formula, space group, case, method, remark, substitution energy [eV]
Zn2Hg2MgTe5, No. 160, "substitutional Ga impurity at the Hg site (GaHg) (site 1 of 2), 1 in 8", DFT (LDA), doubtful: it includes the strain energy of another functional's geometry, 0.34
barium zinc pyrophosphate (BaZnP2O7), No. 2, "substitutional Sr impurity at the Ba site (SrBa), 1 in 4", DFT-HSE06, doubtful: the cell isn't fully relaxed, 0.31
AuBaGe, No. 194, "substitutional Zn impurity at the Au site (ZnAu), 1 in 8", DFT-HSE06, -, 0.18
ordered Bi2S0.5Te2.5, No. 1, "substitutional Se impurity at the Te site (SeTe) (site 5 of 5), 1 in 15", rVV10, -, -0.21
AgPt2Se4, No. 141, "substitutional Pd impurity at the Pt site (PdPt), 1 in 8", r2SCAN+SOC, doubtful: it includes the strain energy of another functional's geometry, 0.03
selenium(IV) oxide (SeO2), No. 26, "substitutional Bi impurity at the Se site (BiSe) (site 2 of 2), 1 in 8", PET-OMat-S (machine-learned potential), doubtful: it includes the strain energy of another functional's geometry, -0.24
Al7Ag, No. 225, "substitutional Zn impurity at the Al site (ZnAl) (next to 2 Ag and 10 Al), 1 in 28", DFT-r2SCAN, -, 0.14
perovskite SrHfS3, Pnma, "Pb substituting for Sr, 1 in 8", DFT-HSE06, doubtful: it includes the strain energy of another functional's geometry, 3.80
wurtzite gallium(III) phosphide, -, "substitutional Rh impurity at the Ga site (RhGa), 1 in 18", DFT-PBEsol, -, 1.52
cubic calcium metasilicate perovskite, No. 221, "substitutional Lu impurity at the Ca site (LuCa), 1 in 8", vdW-DF-cx, doubtful: it includes the strain energy of another functional's geometry, 2.46
zirconium orthosilicate (ZrSiO4), No. 141, "substitutional As impurity at the Si site (AsSi), 1 in 6", DFT-HSE06, doubtful: it includes the strain energy of another functional's geometry, 7.71
YAlGeO5, Pbam, "F substituting for O (next to 2 Ge), 1 in 20", SevenNet-0+D3(BJ) (machine-learned potential), -, 0.49